NaCeBe2H8 (space group R-3, #148) | r2SCAN | effective mass of electrons in the (001) plane 38 mₑ
ZnCoON (space group P4/nmm, #129) | r2SCAN | effective mass of electrons in the (001) plane 2.0 mₑ | electron effective mass along the c axis 11 mₑ
FrCeSe2 (space group R-3m, #166) | r²SCAN+rVV10 | effective mass of electrons in the (001) plane 3.3 mₑ | electron effective mass along the c axis 3.8 mₑ
TlPuO3(SeO3) (space group P1, #1) | r2SCAN | effective electron mass along a direction 4° from [010] 8.6 mₑ
Cs2Au2PaTe4 (space group C2/m) | r²SCAN+rVV10 | me* along b 3.6 mₑ | electron effective mass me* at 5° from c 12 mₑ
W3MoTe6Se2 (space group P-6m2, #187) | r²SCAN+rVV10 | effective mass of electrons in the (001) plane 0.45 mₑ
C3H6BiI2NS2 (space group C2/c, #15) | r²SCAN+rVV10 | electron effective mass me* at 17° from c 0.97 mₑ | conduction-band effective mass 17° off the bc-plane normal 5.3 mₑ | me* along b 5.8 mₑ
K3HBr2 (space group P-3m1, #164) | r²SCAN+rVV10 | effective mass of electrons in the (001) plane 0.48 mₑ | electron effective mass along the c axis 0.38 mₑ